- As₆GaIn₆P [Imm2]: DFT-HSE06 computed widest gap near the Fermi level 0.548 eV, computed gap between filled and empty levels 0.548 eV
- Bi₂FeO₆Sn (0 1 0) [P2₁/c], film 12.0 angstroms in thickness: DFT-HSE06 largest spin moment on one atom 3.541 μB